formula, case, method, remark, energy relative to the polar orthorhombic Pca2_1 film [meV per formula unit]
tetragonal (P42/nmc) ZrO2 with Sc on 12.5% of the cation sites and compensating vacancies on 3.12% of the O sites, "clamped to the polar phase's (001) plane at -2% biaxial strain, in its own lowest orientation, one quasi-random Zr28Sc4O62 cell", HSE06 on r2SCAN+rVV10 geometries, the same calculation in r2SCAN+rVV10 missed its lab check; the polar phase is strongly distorted, -19.6
"vacancy-compensated Gd-doped ZrO2 in the antipolar Pbca structure, 12.5% Gd on cation sites, 3.12% V_O on O sites", "film constrained in plane to the (001) net of the polar phase, biaxially strained by +2%, own lowest-energy orientation, alloy modeled by one Zr28Gd4O62 SQS", HSE06 on r2SCAN+rVV10 geometries, not checked against measurements; a more distorted form of the stress-free polar phase is lower, -19.1
P21/c-ZrO2, "polar-phase (011) in-plane lattice, ε∥ = -1%, this phase in its lowest-energy epitaxial orientation", DFT-PBEsol, not checked against measurements, 5.0
P21/c monoclinic phase of Hf0.5Zr0.5O2 with Zn dopants at 3.12% of cation sites and charge-neutralizing O vacancies at 1.56% of sites, "film constrained in plane to the (111) net of the polar phase, biaxially strained by 0%, own lowest-energy orientation, alloy modeled by one Zr16Hf15ZnO63 SQS", HSE06 on r2SCAN+rVV10 geometries, not checked against measurements; the monoclinic phase is strongly distorted, 14.0